Computed values

* ordered Ga<sub>0.5</sub>Al<sub>1.5</sub>PBi (No. 160), (0001) biaxial strain, ε = -1.5%: r2SCAN volume 25.3 Å³ per atom
* BaBiNiO<sub>6</sub> (No. 149): TM volume 15.4 Å³ per atom